r²SCAN gives largely disordered Ca on amorphous ZrO2 (remark: a learned potential made the glass; this method failed its lab check) an effective work function of 3.394 eV.
r²SCAN predicts that a crystalline Ti3Nb electrode on amorphous ZrO2, with 4.5 interfacial O atoms per nm² (remark: a learned potential made the glass; this method failed its lab check) has an effective work function of 3.536 eV.
r²SCAN gives a MgMn electrode on amorphous Al2O3 (remark: a learned potential made the glass; this method failed a lab check: effective work function on HfO₂) an effective work function of 3.355 eV.
r²SCAN predicts that a Pt3Be electrode on amorphous ZrO2 (remark: a learned potential made the glass; this method failed a lab check: effective work function on HfO₂) has an effective work function of 4.961 eV.
r²SCAN gives an Ir3W electrode on amorphous ZrO2 (remark: a learned potential made the glass; this method failed a lab check: effective work function on HfO₂) an effective work function of 4.617 eV.
r²SCAN gives a largely disordered AuCa electrode on amorphous Al2O3, with 2 interfacial O atoms per nm² (remark: a learned potential made the glass; this method failed its lab check) an effective work function of 3.493 eV.
r²SCAN gives TlSi on amorphous Al2O3 (remark: a learned potential made the glass; this method failed a lab check: effective work function on HfO₂) an effective work function of 4.094 eV.
r²SCAN predicts that a crystalline Hf3NbC4 electrode on amorphous ZrO2 (remark: a learned potential made the glass; this method failed its lab check) has an effective work function of 3.913 eV.
r²SCAN gives a Rh electrode on amorphous SiO2 (remark: a learned potential made the glass) an effective work function of 4.847 eV, a work function of the parted electrode of 4.780 eV and a unrelaxed work of separation of 0.756 J/m².
r²SCAN gives a Ti3Co electrode on amorphous SiO2 (remark: a learned potential made the glass) an effective work function of 3.663 eV, a work function of the parted electrode of 3.442 eV and a unrelaxed work of separation of 2.946 J/m².
r²SCAN predicts that a crystalline NbTiC2 electrode on amorphous HfO2, with 4.5 interfacial O atoms per nm² (remark: a learned potential made the glass; this method failed its lab check) has an effective work function of 3.779 eV.
r²SCAN gives a Hf3Sb electrode on amorphous SiO2 (remark: a learned potential made the glass) an effective work function of 4.020 eV and a work function of the parted electrode of 3.850 eV.
r²SCAN gives a crystalline Nb3MoN4 electrode on amorphous ZrO2, with 2 interfacial O atoms per nm² (remark: a learned potential made the glass; this method failed its lab check) an effective work function of 4.227 eV.
r²SCAN predicts that a NiTl electrode on amorphous HfSiO4 (remark: a learned potential made the glass; this method failed a lab check: effective work function on HfO₂) has an effective work function of 4.054 eV.
r²SCAN gives a crystalline Nb3Al electrode on amorphous ZrO2, with 4.5 interfacial O atoms per nm² (remark: a learned potential made the glass; this method failed its lab check) an effective work function of 3.731 eV.
r²SCAN gives a crystalline Zr3HfN4 electrode on amorphous HfO2, with 4.5 interfacial O atoms per nm² (remark: a learned potential made the glass; this method failed its lab check) an effective work function of 4.119 eV.